Simulation summary

Within DFT-r2SCAN, tetragonal Cu2HgSiSe4 [No. 121] (remark: without LO-TO splitting) is found to have a maximum zone-center phonon frequency (no LO-TO splitting) of 406 cm^-1.

trigonal WRuN2 [No. 156] was studied in DFT-HSE06 (remark: doubtful: it relaxed to a cell whose proportions differ from the given one's by over 8%), where its K_0 equals 301 GPa.

Within optB86b-vdW, NbPdGe [P63/mmc] is found to have an E_f of -0.38 eV atom⁻¹.

Within DFT-PBEsol, tetragonal Sr2ZnO2ClBr [No. 107] is found to have a volume per atom of 18.6 Å3/atom.